## Ca8As2S5(31-4) surface (space group C2/m, no. 12)
r2SCAN meta-GGA results
surface energy σ: 0.59 J m-2

## Ba3SnO(121) surface (space group Imma, no. 74)
r2SCAN+rVV10 results
surface energy σ: 0.64 J m-2

## RhGe(011) surface (space group Pnma, no. 62)
r2SCAN meta-GGA results
surface energy σ: 1.34 J m-2

## CsLuScThTe2(001) surface (space group P4mm, no. 99)
r2SCAN meta-GGA results
surface energy σ: 0.22 J m-2

## SrLa4O7 (space group C2/m), (001) surface
r2SCAN meta-GGA results
surface energy σ: 0.74 J m-2

## Mg2RhHfTaO8 (space group C2), (31-1) surface
r2SCAN meta-GGA results
remark: may be polar
surface energy σ: 1.16 J m-2

## Sc5Se6S2(001) surface (space group P2_1, no. 4)
r2SCAN meta-GGA results
surface energy σ: 0.33 J m-2

## Ba2SrAs2(011) surface (space group P2_1/c, no. 14)
r2SCAN+rVV10 results
surface energy σ: 0.59 J m-2